Calculated properties

- RuAl (Pm-3m), Pd migration by the vacancy mechanism, starting from Pd on Al's site and a vacancy of Al, whose lowest pair has Pd moved to Ru's site: optB86b-vdW on r2SCAN geometries (remark: the same calculation in r2SCAN missed its lab check; a structure wasn't relaxed in its final electronic state; a lower, disordered structure isn't counted; an upper bound; the vacancy wasn't relaxed in its final electronic state) activation energy of diffusion at a fixed vacancy concentration 2.76 eV
- gaseous TiF(OH)2, name: fluorodihydroxotitanium: binary-encounter-Bethe (BEB) theory on G0W0 levels//ωB97X-D3(BJ) (remark: not checked against measurements) peak total electron-impact ionization cross section 9.05 Å², electron energy at the peak of the ionization cross section 96 eV
- amorphous Ga-Zn oxide (Ga:Zn = 2:1), O atom (neighbours Ga at 1.85 Å (which has 5 O), Zn at 1.89 Å (4 O), Ga at 1.97 Å (4 O); 2.52 Å from the defect) at an O vacancy holding one H (charge +1; as H on metal; the missing O was bonded to 2 Ga and 1 Zn; nearest metals Ga at 1.6 Å, Zn at 1.9 Å, Ga at 2.1 Å, Zn at 3.4 Å and Zn at 3.7 Å): r2SCAN ΔSCF (remark: not checked against measurements; a learned potential made the glass; without the cell's charged background, about 0.2 eV higher per unit of positive charge) core-level O 1s binding-energy shift (relative to its element's mean in the defect-free film) -0.85 eV
- ferroelectric orthorhombic hafnium oxide, Si–C complex (SiHf–CO), charge +1, spin 1/2, on the O site with 4 Hf at a mean 2.18 Å, about C1 symmetry, nucleus: Si with 3 O at 1.66 to 1.68 Å and 1 C at 1.85 Å, part of the defect, 1.85 Å from the atom with the most spin: r2SCAN on HSE06 geometries (remark: the electron may be partly the host's own; the isotropic part lacks core polarization) isotropic ²⁹Si hyperfine coupling a 37.0 MHz, axial ²⁹Si hyperfine coupling b (A∥ = a + 2b) -2.88 MHz
- gaseous MoF5(NiPr2), name: (diisopropylamido)pentafluoromolybdenum: G0W0@ωB97X-D3(BJ)//ωB97X-D3(BJ) (remark: not checked against measurements) binding energy of occupied level 7 (counted from the highest, with levels of like energy grouped) 13.7 eV, binding energy of occupied level 8 (counted from the highest, with levels of like energy grouped) 13.8 eV, binding energy of occupied level 9 (counted from the highest, with levels of like energy grouped) 14.0 eV, binding energy of occupied level 10 (counted from the highest, with levels of like energy grouped) 14.3 eV, binding energy of occupied level 11 (counted from the highest, with levels of like energy grouped) 14.4 eV, binding energy of occupied level 12 (counted from the highest, with levels of like energy grouped) 14.6 eV
- C (Fd-3m), Se on C's site, charge -1, spin 1/2, about Cs symmetry, nucleus: C with 4 C at 1.53 to 1.59 Å, 2.7 Å from the atom with the most spin, mean of 2 alike: HSE (remark: this charge is never the stable one; probably depends on the cell's size) isotropic ¹³C hyperfine coupling a 71.6 MHz, axial ¹³C hyperfine coupling b (A∥ = a + 2b) 0.41 MHz, net spin on the atom (in its Voronoi cell) 0.015 electrons, net s spin on the atom (in its PAW sphere) 0.009 electrons, net p spin on the atom (in its PAW sphere) 0.003 electrons
- CHCHC* → CHC* + CH* step on Al-terminated D0₂₃ ZrAl3(110): harmonic transition-state theory on rev-vdW-DF2 (remark: this method missed its lab check on barriers) log10 of the forward rate constant in s⁻¹ (200 °C) -0.5, log10 of the forward rate constant in s⁻¹ (300 °C) 1.9, log10 of the forward rate constant in s⁻¹ (400 °C) 3.6, log10 of the backward rate constant in s⁻¹ (300 °C, per site at unit coverages) 5.4
- wurtzite aluminum nitride, Li–B complex (LiAl–BAl), charge 0, spin 1, about C1 symmetry, nucleus: Al with 4 N at 1.87 to 1.96 Å, 1.96 Å from the atom with the most spin: PBEsol on HSE06 geometries quadrupole coupling eQVzz/h of ²⁷Al 5.49 MHz, net spin on the atom (in its Voronoi cell) 0.001 electrons
- Si0.5Ge0.5(100)-2×1 with one H saturating the dangling bond of each dimer atom, etch step (*Ge)(*Si)Ge(OH)2 + H2O(g) → (*Ge)Ge(OH)3 + *SiH (H2O breaking the Ge-Si back bond; once the site has reacted with 1 H2O), at the Ge whose 2.40 Å bond ruptures, initially bound to O at 1.79 and 1.80 Å, Si at 2.40 Å and Ge at 2.44 Å, lateral cell area 1.22 nm²: r2SCAN+rVV10 (remark: one random arrangement of the alloy) change in the cell's outward dipole (at the transition state, from the surface before the step) 0.10 e Å, Hirshfeld charge of the reacting Si atom (at the transition state) -0.12 e, Hirshfeld charge of the reacting Ge atom (at the transition state) 0.42 e, Hirshfeld charge of the reacting O atom (at the transition state) -0.16 e, Hirshfeld charge of the reacting H atom (at the transition state) 0.10 e, change in the cell's outward dipole (with the products adsorbed, from the surface before the step) -0.08 e Å
- 2H-stacked WS2 (P63/mmc) in which germanium substitutes for 2.08% of the sulfur atoms (impurity density 7.7×10²⁰ cm⁻³), bulk layered material, dopants in the neutral charge state, periodically repeated, pristine-host r2SCAN+rVV10 cell, 3m point symmetry at the dopant site, without SOC: LAK on r2SCAN+rVV10 geometries (remark: not checked against measurements; another form is close in energy, and other methods may prefer it) magnetic moment per dopant 2 μB, magnetic moment on Ge 0.28 μB, magnetic moment on Ge's neighbors 0.90 μB
- WOF(a) → WF(a) + O(a) on Si-terminated t-WSi2(112) predosed to a coverage of 9.6 F atoms/nm², slab area 1.24 × 10⁻¹⁴ cm² per cell: rev-vdW-DF2 (remark: the barrier may be too high, as the path starts above the reactants' lowest state; the surface itself rearranges; may include a further rebuilding of the surface) W-O distance in the transition state (breaking bond) 3.15 Å, magnitude of the transition state's imaginary frequency (rigid slab) 58 cm-1, net Bader charge on the adsorbate in the transition state -1.16 e, zero-point correction to the forward barrier -0.03 eV
- low-density amorphous InGaZnO4 (5.53 g/cm³), H atom (neighbours In at 1.69 Å (which has 3 O); nearest O at 2.50 and 2.67 Å) at an O vacancy with one H 2.7 Å away (charge -1; as H on metal; the missing O was bonded to 2 In and 1 Zn; the metals nearest to the vacant site are Zn at 1.7 Å, In at 1.7 Å, In at 2.3 Å, Zn at 3.2 Å and In at 3.3 Å): LAK on r2SCAN geometries (remark: such values missed their lab check, which had only other elements; a learned potential made the glass; metals trap two of the electrons, and in HSE06 such forms are almost never as stable as charge +1) quadrupole coupling C_Q of ²H 0.072 MHz, field-gradient asymmetry η 0.04
- Co substituting for Si at the (011) twin boundary in MnP-type NiSi, one solute atom per 0.66 nm²: r²SCAN (remark: not checked against measurements) Rice-Wang change in the work of separation per solute atom (negative if embrittling) (solute at its most stable site on either fracture surface) -0.13 eV, change in the work of separation per area (solute at its most stable site on either fracture surface) -0.03 J/m², free-surface segregation energy from a substitutional site in bulk NiSi (negative if bound) (solute at its most stable site on either fracture surface) 0.00 eV
- an In dangling bond (backed by two P and one O) near the interface of HfO2 on In-terminated InP(001), 0.9 Å into the InP from interface 2, the lower cation-terminated (001) face of InP against HfO2, total charge +1, reaction: In-H → bare In + H in a nearby bond: HSE (remark: one path at one site in one model; an end point may not be fully relaxed; more than one step, with one saddle converged; the path dips below its start; not checked against measurements) forward barrier 0.06 eV
- Ga-Zn-O in the amorphous phase (Ga:Zn at. ratio 1:5), O atom (bonded to 4 Zn at 1.93 to 1.97 Å), defect-free, melt-quenched sample 7: r2SCAN with semicore states (remark: such values missed their lab check; a learned potential made the glass) quadrupole coupling C_Q of ¹⁷O 1.05 MHz
- magnesium oxide (Fm-3m), C incorporated on the O sublattice (CO), net spin moment: 1 μB for charge -1, 0 μB for charge -2: r²SCAN (remark: the carrier changes its orbital on the way; such barriers missed their lab check, and real ones can be far lower) classical capture barrier from the configuration-coordinate curves (electron capture at charge -1) 0.03 eV, Marcus capture barrier (electron capture at charge -1) 0.03 eV, Marcus capture barrier (hole capture at charge -2) 2.17 eV
- amorphous In-Ga-Zn oxide (In:Ga:Zn = 1:4:1), Ga atom (bonded to 5 O; 2.83 Å from the defect) at interstitial H (charge -1; as a hydroxyl; nearest metals Zn at 2.4 Å, Ga at 2.4 Å, Ga at 2.4 Å, Ga at 2.5 Å and Ga at 2.7 Å): r²SCAN (remark: not checked against measurements; a learned potential made the glass; metals trap two of the electrons, and in HSE06 such forms are almost never as stable as charge +1; includes a lasting rearrangement of the glass; without the cell's charged background, about 0.2 eV higher per unit of positive charge; with the core hole its sign may differ) initial-state Ga 1s binding-energy shift (relative to its element's mean in the defect-free film) -0.05 eV, initial-state Ga 1s binding-energy shift (relative to the same atom without the defect) 0.44 eV
- an N dangling bond (backed by two Si) with added F near the interface of Si3N4 on the polar faces of GaN, 1.8 Å into the amorphous Si3N4 from interface 2, the N face, (000-1), of GaN against Si3N4: HISS (remark: one site in one model; a metastable level in HSE06; the glass itself may hold the carrier; a lower structure may be missing; the passivant doesn't stay bonded at the defect; the defect moves or rebonds away from this site; a nearby site is lower; a lower state of another sort isn't counted; the same calculation in HSE06 missed its lab check) transition level above valence band of GaN (0/-1) 0.71 eV
- silanol-terminated SiO2 (α-cristobalite, (101) face) with 4.9 single ≡Si–OH sites per nm², O atom (in C9H24N3O3Zr; bonded to H and O) of the adsorbed product of the step O-Zr(NEtMe)3* + O3 → O-Zr(NEtMe)2(NMeCHMe-OOOH)* (earlier: Zr(NEtMe)4 binds at O-H and loses NEtMe as HNEtMe), 0.61 nm⁻² coverage: PBEsol ΔSCF on r2SCAN+rVV10 geometries (remark: not checked against measurements; the product may have lower forms; less sure, as electrons probably drifted into a level that the hole pulls down) core-level O 1s binding-energy shift (relative to O bonded to O in gaseous O3) -2.33 eV
- IrAl3 (P63/mmc), freestanding 0.39-nm-thick (0001)-oriented thin film, 3-atomic-layer slab with two Al-terminated surfaces, each cleaved 1.32 Å above the underlying mixed Al–Ir layer: PBEsol + non-self-consistent spin-orbit coupling on rescaled r2SCAN geometries (remark: run without spin, though it may be magnetic) density of states at the Fermi level 1.98 states/(eV atom)
- thermal ALD of Ir on Ir(211) using Ir(CH2CHCH2)(CO)3 and O3, doses: 10 Pa for 2 s then 100 Pa for 10 s, with 5 s purges: a mean-field microkinetic model on optB88-vdW//rev-vdW-DF2 (worse than guessing on published processes) (remark: this model missed its lab check; every site acts as a step edge in the model; the precursor already loosens a ligand as it lands; the model has no sink for the precursor's carbon, so any that stays limits growth; crowding rests on a rough rule; saturation is unsure, as dense layers rebuild the surface; self-limited growth, with solid IrO2 favoured; growth that counts as self-limited may still rise with the dose) net Ir growth per cycle (200 °C) 0.69 atoms/nm²
- TS of the addition reaction MoOCl3(g) + BCl3(g) → Mo(BCl2O)Cl4(g), multiplicity 2, step 1 of 2: ωB97X-D3(BJ) magnitude of the imaginary frequency 207 cm-1, total Hirshfeld charge on the first reactant's atoms -0.01 e, net spin population on the first reactant's atoms 0.99
- α-Al2O3(0001) bearing 15.3 bridging OH per nm² (hydroxylated), reaction O-H* + O-Al(OMe)2* → (O)2Al(OMe)* + MeOH (later ligand exchange; following O-H* + Al(OMe)3 → O-Al(OMe)2* + MeOH; the grafted Al is bonded to one O and two OH of the surface), simulation box cross-sectional area: 1.37 nm2: r2SCAN+rVV10 (remark: this method missed its lab check on barriers) activation barrier 0.37 eV, reverse barrier (from the adsorbed products) 0.48 eV, overall barrier (largest rise from any state to a later one, desorption included) 0.75 eV
- α-AlF3(01-12) at its sixfold-coordinated site, reaction Al* + THF(g) → Al(THF)* at a top Al atom (originally bonded to 6 F), periodic surface cell, 1.92 nm² in area: rev-vdW-DF2//r2SCAN+rVV10 (remark: not checked against measurements; a state may be metastable) reaction energy of the ligand's uptake -1.60 eV
- bilayer of ZrSSe (S-Zr-Se from the bottom) on GaSe midway between AbbA BcA and AbbA CaB stacking, stacking sequence read from the bottom up, capital letters denote anions, lattice-matched by strain: HSE06-D3(BJ) on r2SCAN+rVV10 geometries (remark: not checked against measurements) electrostatic potential step (vacuum above minus below) -76.0 mV
- non-crystalline In–Ga–Zn oxide with [In]:[Ga]:[Zn] = 5:1:3, O atom (bonded to 3 In and 1 Zn; 2.70 Å from the defect) at an O vacancy holding one H (charge -1; as H on metal; the missing O was bonded to 4 In; nearest metals In at 1.7 Å, In at 1.8 Å, In at 2.2 Å, In at 2.4 Å and Zn at 3.2 Å): HSE06 on r2SCAN geometries (remark: such values missed their lab check; a learned potential made the glass; it may ionize in a larger cell; metals trap two of the electrons, and in HSE06 such forms are almost never as stable as charge +1; the sign means little, as η is near 1) quadrupole coupling C_Q of ¹⁷O -3.67 MHz
- HZO (Pc), Rh incorporated on the Hf sublattice (RhHf), polar orthorhombic phase, Hf and Zr in alternate (001) planes, charge 0, spin 1/2, about C1 symmetry, nucleus: O with 1 Rh at 2.07 Å, 2 Zr at 2.13 to 2.25 Å and 1 Hf at 2.35 Å, 2.07 Å from the atom with the most spin: r2SCAN on HSE06 geometries (remark: in a test radical the isotropic part was over 25% off the all-electron value) isotropic ¹⁷O hyperfine coupling a -29.7 MHz, axial ¹⁷O hyperfine coupling b (A∥ = a + 2b) -16.6 MHz
- In-Ga-O in the amorphous phase (In:Ga at. ratio 1:5), Ga atom (with a share of the trapped electrons; neighbours O at 1.97, 2.00, 2.08 and 2.10 Å; nearest metal Ga at 2.52 Å; 1.55 Å from the defect) at an O vacancy with one H 2.2 Å away (charge -1; as H on metal; the missing O was bonded to 3 Ga; the metals nearest to the vacant site are Ga at 1.5 Å, Ga at 1.6 Å, Ga at 2.2 Å, In at 3.2 Å and Ga at 3.4 Å): LAK ΔSCF on r2SCAN geometries (remark: not checked against measurements; a learned potential made the glass; metals trap two of the electrons, and in HSE06 such forms are almost never as stable as charge +1; without the cell's charged background, about 0.2 eV higher per unit of positive charge) core-level Ga 2p binding-energy shift (relative to its element's mean in the defect-free film) -0.20 eV
- gaseous AsMe2(OiPr), name: isopropoxydimethylarsine: r2SCAN-D4//ωB97X-D3(BJ) (remark: not checked against measurements) vertical ionization energy 8.48 eV, adiabatic ionization energy 7.80 eV
- InGaZnO4 (space group R3m) doped with 1.4×10²¹ cm⁻³ As on 11.1% of the Ga sites, Ga/Zn layer-ordered crystal, periodic neutral dopants on C_s sites, pristine r2SCAN cell, no SOC: HSE06 on r2SCAN geometries (remark: not checked against measurements; another form is close in energy, and other methods may prefer it) band velocity relative to the undoped band's (corrected for the array's band folding, conduction band, at the level that one electron per dopant would reach) 0.91, spectral weight kept by the unfolded band (conduction band, at the level that one electron per dopant would reach) 83 %, share of the band on As (conduction band, at the level that one electron per dopant would reach) 2.8 %, share of the band on the replaced atom before doping (conduction band, at the level that one electron per dopant would reach) 1.8 %
- amorphous In-Ga-Zn oxide (In:Ga:Zn = 3:2:1), O atom (bonded to 4 In at 2.20 to 2.23 Å), defect-free, quenched sample 8: LAK on r2SCAN geometries (remark: such values missed their lab check; a learned potential made the glass) quadrupole coupling C_Q of ¹⁷O -1.79 MHz
- V_O defect in the vicinity of the interface between Al2O3 and the In-terminated (001) surface of InP, 4.6 Å into the amorphous Al2O3 from interface 1, the upper cation-terminated (001) face of InP against Al2O3, at a site bonded to 3 Al: HSE (remark: one site in one model; a charge may be bound only by the small cell; a lower structure may be missing; this method missed its lab check) effective correlation energy U (charge +1) -0.30 eV